Calculated properties

r2SCAN gives an O atom (bonded to 2 In and 2 Zn; 3.71 Å from the defect) at interstitial H (charge -1; as H on metal; nearest metals Ga at 1.6 Å, Zn at 2.1 Å, Ga at 3.2 Å, Zn at 3.4 Å and In at 3.7 Å) in amorphous InGaZnO<sub>4</sub> with a low mass density of 4.75 g cm⁻³ (remark: such values missed their lab check; a learned potential made the glass; usually not the lowest form at this charge) a ¹⁷O C_Q of -1.25 MHz and an electric field gradient asymmetry parameter of 0.22.